Calculated properties

Compound; Space group; Case; Method; Result; lab value
Au; Fm-3m; (111) surface, 12.0 Å film; DFT (LDA); vacuum work function 5.6 eV; work function 5.31 eV (fcc, (111) face)
ordered Zr0.5Ti0.5Se2; P2/m; bismuth-for-selenium substitution (Bi_{Se}) (next to 2 Ti and 1 Zr), biaxial ε∥ = -1.5% on (100), 12.5% Bi; PBE+D3(BJ); "cell length a 6.187 Å; lattice parameter b 3.559 Å; c lattice constant 6.171 Å; ⟨dNN⟩ (dopant site, 3-fold coordination) 2.976 Å; atomic volume change ΔΩ/Ω0 3.598 %"; -